monoclinic Na₁₅Pt₈InH₁₆F₆₄ (C2) by HSE06 => theoretical E_gap with SO coupling 2.06 eV
monoclinic Zn₁₂W₁₁O₄₄(SO₄) (C2) by r²SCANh => theoretical E_gap with SO coupling 4.16 eV, D_calc 7.62 g/cm^3, ΔE vs. competing phases 28 meV/atom
tetragonal Sr₁₆InRh₇Ta₈O₄₈ (I4/m) by r²SCANh => theoretical E_gap with SO coupling 2.58 eV, D_calc 7.37 g/cm^3, ΔE vs. competing phases 4 meV/atom
Ca16LuBi31O64 (Cm) by HSE06 => theoretical E_gap with SO coupling 2.82 eV
monoclinic In₈Ga₁₆Al₇SbO₄₈ (C2) by r²SCANh => theoretical E_gap with SO coupling 1.79 eV, D_calc 5.79 g/cm^3, ΔE vs. competing phases 66 meV/atom
orthorhombic Sr₂₄TiGe₇O₄₀ (Imm2) by r²SCANh => theoretical E_gap with SO coupling 4.42 eV, D_calc 5.15 g/cm^3, ΔE vs. competing phases 30 meV/atom
monoclinic LuY₁₅Mo₁₆O₄₈ (Cm) by r²SCAN+U => theoretical E_gap with SO coupling 3.17 eV
monoclinic YAg₄Ir₃(SO₄)₈ (C2/m) by HSE06 => theoretical E_gap with SO coupling 3.55 eV, D_calc 4.71 g/cm^3, ΔE vs. competing phases 13 meV/atom
cubic LuIn₇Al₂₄P₃₂ (P4̄3m) by r²SCANh => theoretical E_gap with SO coupling 2.43 eV, D_calc 3.13 g/cm^3, ΔE vs. competing phases 41 meV/atom
monoclinic Mg₁₆InGa₇P₈N₃₂ (Cm) by r²SCANh => theoretical E_gap with SO coupling 3.83 eV, D_calc 3.98 g/cm^3, ΔE vs. competing phases 35 meV/atom
Mg16In7SbP8N32 (Cm) by r²SCANh => theoretical E_gap with SO coupling 1.87 eV, D_calc 4.39 g/cm^3, ΔE vs. competing phases 52 meV/atom
monoclinic Ba₇MgGa₃₂O₅₆ (C2) by HSE06 => theoretical E_gap with SO coupling 4.05 eV
tetragonal Hf₂₄SnSi₇O₆₄ (P4̄2m) by HSE06 => theoretical E_gap with SO coupling 6.16 eV
triclinic TiTe₇Se₈O₃₂ (P1) by r²SCANh => theoretical E_gap with SO coupling 3.89 eV, D_calc 4.58 g/cm^3, ΔE vs. competing phases 16 meV/atom
cubic Au₃₂TeS₁₅ (P4̄3m) by B3LYP => theoretical E_gap with SO coupling 2.90 eV, D_calc 8.91 g/cm^3, ΔE vs. competing phases 5 meV/atom
triclinic LaGa₂₈Al₃O₄₈ (P1) by r²SCANh => theoretical E_gap with SO coupling 4.05 eV, D_calc 5.80 g/cm^3, ΔE vs. competing phases 37 meV/atom